Computed values

r2SCAN predicts that Pt3Cd2Ga in R-3m has a mean Bader basin volume (Pt) of 19.6 Å³, a mean Bader basin volume (Cd) of 16.2 Å³ and a mean Bader basin volume (Ga) of 11.5 Å³.
r2SCAN gives ordered Ba1.5Sr0.5AmIrO6 in #81 a mean Bader basin volume (Ba) of 22.3 Å³, a mean Bader basin volume (Sr) of 17.4 Å³, a mean Bader basin volume (Am) of 15.4 Å³, a mean Bader basin volume (Ir) of 11.7 Å³ and a mean Bader basin volume (O) of 12.9 Å³.
r2SCAN predicts that Ca5SiO4(AsO4)2 in #19 has a mean Bader basin volume (Ca) of 12.1 Å³, a mean Bader basin volume (Si) of 2.8 Å³, a mean Bader basin volume (As) of 7.7 Å³ and a mean Bader basin volume (O) of 16.2 Å³.
r2SCAN+U predicts that LiTlCuF6 in #15 has a mean Bader basin volume (Li) of 2.8 Å³, a mean Bader basin volume (Tl) of 15.0 Å³, a mean Bader basin volume (Cu) of 8.6 Å³ and a mean Bader basin volume (F) of 13.6 Å³.
r2SCAN gives BaMnSi2S6 in #15 a mean Bader basin volume (Ba) of 25.8 Å³, a mean Bader basin volume (Mn) of 12.3 Å³, a mean Bader basin volume (Si) of 6.0 Å³ and a mean Bader basin volume (S) of 29.5 Å³.
r2SCAN gives RbAg2VO4 in #121 a mean Bader basin volume (Rb) of 22.1 Å³, a mean Bader basin volume (Ag) of 19.8 Å³, a mean Bader basin volume (V) of 7.5 Å³ and a mean Bader basin volume (O) of 14.3 Å³.
r2SCAN predicts that Nb3Co3C in Fd-3m has a mean Bader basin volume (Nb) of 13.9 Å³, a mean Bader basin volume (Co) of 13.2 Å³ and a mean Bader basin volume (C) of 10.8 Å³.
r2SCAN predicts that ordered Sr0.5Ca0.5Pd2Ge in #187 has a mean Bader basin volume (Sr) of 19.8 Å³, a mean Bader basin volume (Ca) of 14.1 Å³, a mean Bader basin volume (Pd) of 22.4 Å³ and a mean Bader basin volume (Ge) of 20.9 Å³.
r2SCAN+U predicts that KMn8O16 in #2 has a mean Bader basin volume (K) of 19.2 Å³, a mean Bader basin volume (Mn) of 6.8 Å³ and a mean Bader basin volume (O) of 12.2 Å³.
r2SCAN gives Sc2Ni2BiSb in #6 a mean Bader basin volume (Sc) of 11.5 Å³, a mean Bader basin volume (Ni) of 17.1 Å³, a mean Bader basin volume (Bi) of 30.1 Å³ and a mean Bader basin volume (Sb) of 28.6 Å³.
r2SCAN predicts that Mg2IrSn in #194 has a mean Bader basin volume (Mg) of 6.5 Å³, a mean Bader basin volume (Ir) of 38.1 Å³ and a mean Bader basin volume (Sn) of 25.5 Å³.
r2SCAN predicts that Sc2Zn3In in #69 has a mean Bader basin volume (Sc) of 12.5 Å³, a mean Bader basin volume (Zn) of 19.9 Å³ and a mean Bader basin volume (In) of 26.3 Å³.
r2SCAN+rVV10 gives CsGdHgS3 in #63 a mean Bader basin volume (Cs) of 36.8 Å³, a mean Bader basin volume (Gd) of 16.6 Å³, a mean Bader basin volume (Hg) of 22.6 Å³ and a mean Bader basin volume (S) of 31.5 Å³.
r2SCAN predicts that YZnGe in P63/mmc has a mean Bader basin volume (Y) of 16.2 Å³, a mean Bader basin volume (Zn) of 17.7 Å³ and a mean Bader basin volume (Ge) of 26.4 Å³.
r2SCAN predicts that Cm3P2S in #71 has a mean Bader basin volume (Cm) of 20.2 Å³, a mean Bader basin volume (P) of 27.7 Å³ and a mean Bader basin volume (S) of 25.9 Å³.
r2SCAN predicts that Li3Pt2As in #141 has a mean Bader basin volume (Li) of 3.1 Å³, a mean Bader basin volume (Pt) of 25.4 Å³ and a mean Bader basin volume (As) of 20.7 Å³.
r2SCAN predicts that Fe2RhIr9 in #123 has a mean Bader basin volume (Fe) of 9.0 Å³, a mean Bader basin volume (Rh) of 12.5 Å³ and a mean Bader basin volume (Ir) of 15.1 Å³.
r2SCAN gives CeFeSb2 in C2/m a mean Bader basin volume (Ce) of 22.0 Å³, a mean Bader basin volume (Fe) of 15.4 Å³ and a mean Bader basin volume (Sb) of 30.8 Å³.
r2SCAN predicts that CeNi4B in P6/mmm has a mean Bader basin volume (Ce) of 17.8 Å³, a mean Bader basin volume (Ni) of 12.2 Å³ and a mean Bader basin volume (B) of 7.7 Å³.
r2SCAN predicts that ZrPdGa in #62 has a mean Bader basin volume (Zr) of 14.6 Å³, a mean Bader basin volume (Pd) of 21.8 Å³ and a mean Bader basin volume (Ga) of 16.4 Å³.
r2SCAN predicts that CuAl2-type Mo2B has a mean Bader basin volume (Mo) of 13.5 Å³ and a mean Bader basin volume (B) of 9.3 Å³.
r2SCAN predicts that Rh4InSb3 in Pm has a mean Bader basin volume (Rh) of 18.2 Å³, a mean Bader basin volume (In) of 17.3 Å³ and a mean Bader basin volume (Sb) of 19.5 Å³.
r2SCAN predicts that CaYAl4 in #216 has a mean Bader basin volume (Ca) of 14.0 Å³, a mean Bader basin volume (Y) of 17.9 Å³ and a mean Bader basin volume (Al) of 22.9 Å³.
r2SCAN predicts that Sr8CuZn2 in #2 has a mean Bader basin volume (Sr) of 35.3 Å³, a mean Bader basin volume (Cu) of 69.0 Å³ and a mean Bader basin volume (Zn) of 68.7 Å³.
r2SCAN predicts that Ca3Ag2 in #127 has a mean Bader basin volume (Ca) of 19.4 Å³ and a mean Bader basin volume (Ag) of 42.9 Å³.
r2SCAN gives Hf3NiPd3As4 in #6 a mean Bader basin volume (Hf) of 13.7 Å³, a mean Bader basin volume (Ni) of 13.4 Å³, a mean Bader basin volume (Pd) of 18.2 Å³ and a mean Bader basin volume (As) of 20.8 Å³.
r2SCAN gives SrNiPdAs2 in #129 a mean Bader basin volume (Sr) of 17.8 Å³, a mean Bader basin volume (Ni) of 14.5 Å³, a mean Bader basin volume (Pd) of 19.9 Å³ and a mean Bader basin volume (As) of 20.9 Å³.
r2SCAN gives Bi12SbO20 in #197 a mean Bader basin volume (Bi) of 20.5 Å³, a mean Bader basin volume (Sb) of 12.3 Å³ and a mean Bader basin volume (O) of 14.6 Å³.
r2SCAN+rVV10 predicts that C32H28Ag2F2N2O4 in #2 has a mean Bader basin volume (Ag) of 20.3 Å³, a mean Bader basin volume (C) of 10.2 Å³, a mean Bader basin volume (O) of 15.1 Å³, a mean Bader basin volume (N) of 13.4 Å³, a mean Bader basin volume (H) of 6.4 Å³ and a mean Bader basin volume (F) of 15.1 Å³.
r2SCAN predicts that BaSrGaSi in #38 has a mean Bader basin volume (Ba) of 31.5 Å³, a mean Bader basin volume (Sr) of 23.6 Å³, a mean Bader basin volume (Ga) of 35.6 Å³ and a mean Bader basin volume (Si) of 37.2 Å³.
r2SCAN predicts that K2Sb4O11 in #12 has a mean Bader basin volume (K) of 22.1 Å³, a mean Bader basin volume (Sb) of 9.1 Å³ and a mean Bader basin volume (O) of 15.7 Å³.
r2SCAN+rVV10 predicts that C15H16INORu in #2 has a mean Bader basin volume (N) of 12.3 Å³, a mean Bader basin volume (H) of 6.5 Å³, a mean Bader basin volume (Ru) of 15.8 Å³, a mean Bader basin volume (C) of 9.6 Å³, a mean Bader basin volume (O) of 20.1 Å³ and a mean Bader basin volume (I) of 51.4 Å³.